Simulation summary

Formula & System & Theory & Remark & Surface energy [J/m²] \\
\hline
(010) orthorhombic platinum silicide surface & 7.2 Å film & DFT-PBE & doubtful: it includes the strain energy of another functional's geometry & 1.4 \\